single-layer NbOI<sub>2</sub> with the NbOI<sub>2</sub> structure (at +2% strain along the metal-oxygen chain axis with the other axis held, relaxed from a polar start) was studied in HSE06 on r2SCAN+rVV10 geometries (remark: not checked against measurements), where its calculated energy band gap equals 2.0 eV.